crystal & symmetry & functional & result \\
\hline
RuK2Br6 & Fm-3m & SevenNet-l3i5 (machine-learned potential) & longitudinal wave speed cL in a polycrystal 2.154 km s⁻¹; transverse elastic wave velocity in the polycrystal 1.067 km s⁻¹; θD^el 111.7 K \\
TlKGe & P-6m2 & DFT-LDA & density of states N(E) averaged over approximately EF ± 0.2 eV 0.143 states/eV per atom \\